DFT results

## tetragonal CrFe2Cu (I4/mmm)
PBEsol+DMFT results
calculated band gap: 0.00 eV

## rhombohedral Hg2Zn5S5Se2 (R3m)
r2SCAN results
hole mass (harmonic mean over directions): 0.417 m_e